PBE run on ScTaO₄ in Cmc2₁, No. 36 finished: lattice constant a = 3.751 Å, lattice constant b = 15.92 Å, lattice constant c = 5.264 Å, density = 6.127 g/cm³, mean distance to the nearest neighbour = 1.970 Å, mean distance from Sc to its 7 nearest neighbours = 2.276 Å